Compound	System	Functional	Remark	Result
adsorbed CCC on Ni/Si-terminated NiSi(111)	-	optB88-vdW//rev-vdW-DF2	the same calculation in rev-vdW-DF2 missed its lab check	E_f (vs. CH4(g), H2(g)) 5.32 eV
TaCp(NH)(CO) adsorbed on N-terminated ε-TaN(10-11)	-	optB88-vdW//rev-vdW-DF2	the same calculation in rev-vdW-DF2 missed its lab check	formation energy referenced to solid Ta and gas-phase CH4, H2O, NH3 and H2 2.37 eV
interstitial H near the SiO2/Si(001) interface	7.1 Å into the Si from interface 1, bonded to 2 Si at charge +1, bonded to 1 Si at charge -1, Fermi level at the VBM of Si, against H2 molecules	HISS	one site in one model; its depth differs with its charge; not checked against measurements	E^f (q = -1) 2.83 eV
CH2NH2/TiSi(210) (Si termination, lattice parameters b < c < a)	-	RPBE//rev-vdW-DF2	the same calculation in rev-vdW-DF2 missed its lab check	formation energy w.r.t. CH4(g) + NH3(g) + H2(g) 1.41 eV
N_O defect in a-Ga-Zn-O (Ga/Zn = 2/1)	at an O site originally bonded to Ga at 1.85 Å, Ga at 1.92 Å, Zn at 2.20 Å, Zn at 2.24 Å, Fermi level at the conduction band minimum, against ½N2 and ½O2	HISS	a learned potential made the glass; not checked against measurements, and a related check on crystals missed; a single hole may be bound too weakly; one site in one model; may include the glass's own relaxation	defect formation energy E^f[X^q] for q = 0 4.90 eV
RuO(dmpd) adsorbed on Ru(0001)	dmpd: 2,4-dimethylpentadienyl	optB88-vdW//rev-vdW-DF2	the same calculation in rev-vdW-DF2 missed its lab check	ΔE_form (ref. Ru(s), CH4(g), H2O(g), H2(g)) 5.21 eV
N_O defect in a-In-Ga-O (In/Ga = 2/1)	mean over sites, Fermi level at the conduction band minimum, against ½N2 and ½O2	DD-PBE0	a learned potential made the glass; not checked against measurements, and a related check on crystals missed; a single hole may be bound too weakly	defect formation energy E^f[X^q] for q = 0 4.69 eV
N_O in amorphous In-Ga-Zn-O (In:Ga:Zn = 4:1:1)	at an O site originally bonded to Ga at 2.00 Å, Zn at 2.07 Å, In at 2.27 Å, In at 2.30 Å, Fermi level at the conduction band minimum, against ½N2 and ½O2	DD-PBE0	a learned potential made the glass; not checked against measurements, and a related check on crystals missed; a single hole may be bound too weakly; one site in one model; includes a lasting rearrangement of the glass	defect formation energy E^f[X^q] for q = 0 5.01 eV